DFT results

Formula, Space group, System, Theory, Remark, Result, measured
BaSrTi₂O₆ (BST50), "Amm2, #38", -, DFT (PBE), doubtful: it includes the strain energy of another functional's geometry, formation energy -3.08 eV per atom, -
SnO₂ (tin dioxide), "P3₂21, #154", -, r2SCAN meta-GGA, -, calculated band gap 2.33 eV, SnO2 (tetragonal): band gap 3.6 eV (bulk value)
CaZn3O4, Amm2, -1% biaxial strain in the (010) plane, HSE06@PBE, -, calculated band gap 2.98 eV, -
Sb₄SeTe₅, "P1, #1", "+3% biaxial strain parallel to (100), zero out-of-plane strain", PET-OMat-S+D3(BJ) (machine-learned potential), -, "energy relative to the unstrained cell 10.63 meV/atom; mean in-plane stress, positive in tension 1.675 GPa", -
double perovskite LiSr₂ReO₆, "Fm3̄m, #225", under uniaxial strain of +1% in the [111] direction, DFT (PBEsol), -, volume 12.0 Å³ per atom, -
Bi₂LuAlO₆, "P4/mmm, #123", -, DFT (PBE), -, formation energy -1.93 eV per atom, -
PtPdSi, "P6̄2m, #189", "(0001) biaxial strain, ε = -1.5%", DFT (PBE), -, strain normal to the (0001) plane 2.267 %, -
CsLiWO₄ (cesium lithium tungstate), "F4̄3m, #216", -, DFT (PBE), -, shear modulus (Hill average) 12.28 GPa; Young's modulus (Hill average) 32.67 GPa; elastic constant C11 40.80 GPa; elastic constant C12 27.65 GPa; elastic constant C44 18.64 GPa, -